[HSE06+SOC] Sr2ScGaO5 (space group Ima2), electrons: thermopower S with 1e+18 carriers/cm³ at 900 K = -538 μV K⁻¹, thermopower S with 1e+19 carriers/cm³ at 900 K = -342 μV K⁻¹, thermopower S with 1e+20 carriers/cm³ at 900 K = -159 μV K⁻¹
[HSE06+SOC] Na₄Ti₅O₁₂ (space group C2/m), electrons: thermopower S with 1e+18 carriers/cm³ at 900 K = -819 μV K⁻¹, thermopower S with 1e+19 carriers/cm³ at 900 K = -621 μV K⁻¹, thermopower S with 1e+20 carriers/cm³ at 900 K = -422 μV K⁻¹, thermopower S with 1e+21 carriers/cm³ at 900 K = -226 μV K⁻¹
[r2SCAN+SOC] HgZn₂S₃ (space group Fdd2), holes: thermopower S with 1e+18 carriers/cm³ at 900 K = 727 μV K⁻¹, thermopower S with 1e+19 carriers/cm³ at 900 K = 529 μV K⁻¹, thermopower S with 1e+20 carriers/cm³ at 900 K = 332 μV K⁻¹, thermopower S with 1e+21 carriers/cm³ at 900 K = 148 μV K⁻¹
[HSE06+SOC] HfOS (space group P2₁3), holes: thermopower S with 1e+18 carriers/cm³ at 900 K = 704 μV K⁻¹, thermopower S with 1e+19 carriers/cm³ at 900 K = 506 μV K⁻¹, thermopower S with 1e+20 carriers/cm³ at 900 K = 312 μV K⁻¹, thermopower S with 1e+21 carriers/cm³ at 900 K = 145 μV K⁻¹
[HSE06+SOC] Ca6Ge2NF (space group Fm-3m), electrons: thermopower S with 1e+18 carriers/cm³ at 900 K = -293 μV K⁻¹, thermopower S with 1e+19 carriers/cm³ at 900 K = -329 μV K⁻¹, thermopower S with 1e+20 carriers/cm³ at 900 K = -161 μV K⁻¹
[HSE06+SOC] ZrMoO₅ (space group C2/c), holes: thermopower S with 1e+18 carriers/cm³ at 900 K = 738 μV K⁻¹, thermopower S with 1e+19 carriers/cm³ at 900 K = 539 μV K⁻¹, thermopower S with 1e+20 carriers/cm³ at 900 K = 340 μV K⁻¹, thermopower S with 1e+21 carriers/cm³ at 900 K = 132 μV K⁻¹
[HSE06+SOC] Ba₂GeTe₂Se₂ (space group P2₁/m), electrons: thermopower S with 1e+18 carriers/cm³ at 900 K = -634 μV K⁻¹, thermopower S with 1e+19 carriers/cm³ at 900 K = -436 μV K⁻¹, thermopower S with 1e+20 carriers/cm³ at 900 K = -240 μV K⁻¹, thermopower S with 1e+21 carriers/cm³ at 900 K = -79 μV K⁻¹
[HSE06+SOC] Sc₃O₃(PO₄) (space group R3m), electrons: thermopower S with 1e+18 carriers/cm³ at 900 K = -814 μV K⁻¹, thermopower S with 1e+19 carriers/cm³ at 900 K = -615 μV K⁻¹, thermopower S with 1e+20 carriers/cm³ at 900 K = -416 μV K⁻¹, thermopower S with 1e+21 carriers/cm³ at 900 K = -214 μV K⁻¹
[r2SCAN+SOC] Ag₂PdF₆ (space group P4₂/mnm), electrons (remark: The undoped crystal's own electrons and holes change the coefficient by 10 μV/K or more up to 10¹⁹ per cm³ at 900 K, and the second set's often at heavier doping and lower temperature too. Those values hang on the gap, and on giving electrons and holes the same relaxation time. r2SCAN usually makes a gap too narrow. HSE06 gives these bands a gap of 1.92 eV): thermopower S with 1e+18 carriers/cm³ at 900 K = -473 μV K⁻¹, thermopower S with 1e+19 carriers/cm³ at 900 K = -512 μV K⁻¹, thermopower S with 1e+20 carriers/cm³ at 900 K = -350 μV K⁻¹, thermopower S with 1e+21 carriers/cm³ at 900 K = -159 μV K⁻¹
[r2SCAN+SOC] Sn2TeSe6 (space group C2/m), electrons (remark: The undoped crystal's own electrons and holes change the coefficient by 10 μV/K or more up to 10¹⁹ per cm³ at 600 K and up to 10²⁰ at 900 K, and the second set's often at heavier doping and lower temperature too. Those values hang on the gap, and on giving electrons and holes the same relaxation time. r2SCAN usually makes a gap too narrow. HSE06 gives these bands a gap of 0.58 eV): thermopower S with 1e+18 carriers/cm³ at 900 K = -69 μV K⁻¹, thermopower S with 1e+19 carriers/cm³ at 900 K = -136 μV K⁻¹, thermopower S with 1e+20 carriers/cm³ at 900 K = -228 μV K⁻¹, thermopower S with 1e+21 carriers/cm³ at 900 K = -86 μV K⁻¹
[HSE06+SOC] V₂O₅ (space group C2/m), holes: thermopower S with 1e+19 carriers/cm³ at 900 K = 643 μV K⁻¹, thermopower S with 1e+20 carriers/cm³ at 900 K = 445 μV K⁻¹, thermopower S with 1e+21 carriers/cm³ at 900 K = 247 μV K⁻¹
[HSE06+SOC] Cd2OS (space group I-42d), electrons: thermopower S with 1e+18 carriers/cm³ at 900 K = -404 μV K⁻¹, thermopower S with 1e+19 carriers/cm³ at 900 K = -215 μV K⁻¹, thermopower S with 1e+20 carriers/cm³ at 900 K = -77 μV K⁻¹
[HSE06+SOC] Si₂TeSe₃ (space group Cm), holes: thermopower S with 1e+18 carriers/cm³ at 900 K = 738 μV K⁻¹, thermopower S with 1e+19 carriers/cm³ at 900 K = 540 μV K⁻¹, thermopower S with 1e+20 carriers/cm³ at 900 K = 342 μV K⁻¹, thermopower S with 1e+21 carriers/cm³ at 900 K = 148 μV K⁻¹
[r2SCAN+SOC] CsSb2S4 (space group P-1), electrons: thermopower S with 1e+18 carriers/cm³ at 900 K = -619 μV K⁻¹, thermopower S with 1e+19 carriers/cm³ at 900 K = -421 μV K⁻¹, thermopower S with 1e+20 carriers/cm³ at 900 K = -227 μV K⁻¹, thermopower S with 1e+21 carriers/cm³ at 900 K = -69 μV K⁻¹
[r2SCAN+SOC] Cd₂Ru(CN)₆ (space group P-31m), holes: thermopower S with 1e+18 carriers/cm³ at 900 K = 802 μV K⁻¹, thermopower S with 1e+19 carriers/cm³ at 900 K = 603 μV K⁻¹, thermopower S with 1e+20 carriers/cm³ at 900 K = 406 μV K⁻¹, thermopower S with 1e+21 carriers/cm³ at 900 K = 215 μV K⁻¹
[HSE06+SOC] AgHgSBr (space group Pmma), electrons: thermopower S with 1e+18 carriers/cm³ at 900 K = -490 μV K⁻¹, thermopower S with 1e+19 carriers/cm³ at 900 K = -294 μV K⁻¹, thermopower S with 1e+20 carriers/cm³ at 900 K = -122 μV K⁻¹
[r2SCAN+SOC] Ca₂MgMoO₆ (space group P2₁/c), electrons: thermopower S with 1e+18 carriers/cm³ at 900 K = -808 μV K⁻¹, thermopower S with 1e+19 carriers/cm³ at 900 K = -610 μV K⁻¹, thermopower S with 1e+20 carriers/cm³ at 900 K = -412 μV K⁻¹, thermopower S with 1e+21 carriers/cm³ at 900 K = -219 μV K⁻¹
[r2SCAN+SOC] SrTi(PO₄)₂ (space group C2/c), electrons: thermopower S with 1e+18 carriers/cm³ at 900 K = -804 μV K⁻¹, thermopower S with 1e+19 carriers/cm³ at 900 K = -605 μV K⁻¹, thermopower S with 1e+20 carriers/cm³ at 900 K = -406 μV K⁻¹, thermopower S with 1e+21 carriers/cm³ at 900 K = -204 μV K⁻¹
[r2SCAN+SOC] Sr2Al2SiO7 (space group P21), holes (remark: The holes are so heavy that they may hop rather than move in bands, which the calculation assumes): thermopower S with 1e+18 carriers/cm³ at 900 K = 816 μV K⁻¹, thermopower S with 1e+19 carriers/cm³ at 900 K = 618 μV K⁻¹, thermopower S with 1e+20 carriers/cm³ at 900 K = 419 μV K⁻¹, thermopower S with 1e+21 carriers/cm³ at 900 K = 219 μV K⁻¹
[r2SCAN+SOC] α-LaB₃O₆, holes: thermopower S with 1e+18 carriers/cm³ at 900 K = 810 μV K⁻¹, thermopower S with 1e+19 carriers/cm³ at 900 K = 611 μV K⁻¹, thermopower S with 1e+20 carriers/cm³ at 900 K = 412 μV K⁻¹, thermopower S with 1e+21 carriers/cm³ at 900 K = 212 μV K⁻¹
[r2SCAN+SOC] LaVO₄ (space group P4/nbm), holes: thermopower S with 1e+18 carriers/cm³ at 900 K = 872 μV K⁻¹, thermopower S with 1e+19 carriers/cm³ at 900 K = 674 μV K⁻¹, thermopower S with 1e+20 carriers/cm³ at 900 K = 476 μV K⁻¹, thermopower S with 1e+21 carriers/cm³ at 900 K = 277 μV K⁻¹
[HSE06+SOC] Y2TeS2 (space group Immm), holes: thermopower S with 1e+18 carriers/cm³ at 900 K = 734 μV K⁻¹, thermopower S with 1e+19 carriers/cm³ at 900 K = 536 μV K⁻¹, thermopower S with 1e+20 carriers/cm³ at 900 K = 342 μV K⁻¹, thermopower S with 1e+21 carriers/cm³ at 900 K = 164 μV K⁻¹
[HSE06+SOC] CoAuSe₂ (space group R-3m), holes: thermopower S with 1e+18 carriers/cm³ at 900 K = -64 μV K⁻¹, thermopower S with 1e+19 carriers/cm³ at 900 K = 66 μV K⁻¹, thermopower S with 1e+20 carriers/cm³ at 900 K = 155 μV K⁻¹
[HSE06+SOC] BaSnGe3O9 (space group P-6c2), electrons: thermopower S with 1e+18 carriers/cm³ at 900 K = -515 μV K⁻¹, thermopower S with 1e+19 carriers/cm³ at 900 K = -319 μV K⁻¹, thermopower S with 1e+20 carriers/cm³ at 900 K = -142 μV K⁻¹